DFT results

According to GGA-PBE, Al2TaTi (P4/mmm) has a formation energy from the elements of -0.32 eV atom⁻¹.
According to rev-vdW-DF2, patrónite (S4V) has a formation energy from the elements of -0.70 eV atom⁻¹.
At the GGA-PBE level, FeCoB (Amm2) shows a formation energy from the elements of -0.28 eV atom⁻¹.
At the PET-OMat-S (machine-learned potential) level, GaBNSb (P3m1) (remark: doubtful: it includes the strain energy of another functional's geometry) shows a formation energy from the elements of 0.03 eV atom⁻¹.
According to PET-OMat-S (machine-learned potential), L12 PdCu3 (Pm-3m) has a formation energy from the elements of -0.11 eV atom⁻¹.
At the rev-vdW-DF2 level, ReTe2 (P63/mmc) (remark: doubtful) shows a formation energy from the elements of 0.21 eV atom⁻¹.
At the GGA-PBE level, Bi9CoHf4Zr (P4/n) shows a formation energy from the elements of -0.08 eV atom⁻¹.
According to GGA-PBE, corundum-type Ga2O3 has a formation energy from the elements of -1.79 eV atom⁻¹. Measurements on Ga2O3 (C2/m) find a formation enthalpy of -1083.5 kJ/mol (298 K).